First-principles data

Formula, Case, Functional, Remark, Isotropic ²⁷Al hyperfine coupling a [MHz], Axial ²⁷Al hyperfine coupling b (A∥ = a + 2b) [MHz]
aluminium nitride, "complex of boron on the aluminum site and beryllium on the aluminum site, charge 0, spin 1/2, about C1 symmetry, nucleus: Al with 4 N at 1.86 to 1.96 Å, 1.96 Å from the atom with the most spin", hybrid DFT (HSE06), the isotropic part lacks core polarization, -23.8, 1.02
α-aluminum(III) oxide, "complex of carbon on the oxygen site and germanium on the aluminum site, charge 0, spin 1/2, about C1 symmetry, nucleus: Al with 5 O at 1.86 to 2.05 Å and 1 C at 2.03 Å, 2.03 Å from the atom with the most spin", r²SCAN on HSE06 geometries, the isotropic part lacks core polarization, 65.8, 7.72